Calculated properties

With DFT (LDA), we obtain for tetragonal Al₂BP₂As [#119] (-1.6% biaxial strain in the (001) plane) an atomic volume of 17.2 Å3/atom.
With DFT (LDA), we obtain for hexagonal Ta₄SnC₂As [#187] an atomic volume of 14.5 Å3/atom.
With DFT-PBEsol, we obtain for orthorhombic intermetallic La₂Pd₃ [#71] an atomic volume of 21.7 Å3/atom.
Calculations on hexagonal calcium silicide (Ca₃Si₅) [#189] with hybrid DFT (HSE06) yield an atomic volume of 22.3 Å3/atom.
With HSE06+D3(BJ), we obtain for SnReS3Se [P3m1] an atomic volume of 19.6 Å3/atom.
Calculations on tetragonal CdSiSb₂ [#122] with PET-OMAD-S (machine-learned potential) yield an atomic volume of 29.7 Å3/atom.
With DFT (r2SCAN), we obtain for monoclinic rubidium lanthanum chloride (Rb₃LaCl₆) [#12] an atomic volume of 37.3 Å3/atom.
With PET-OMAD-S (machine-learned potential), we obtain for tetragonal intermetallic WPt₃ [#123] an atomic volume of 15.1 Å3/atom.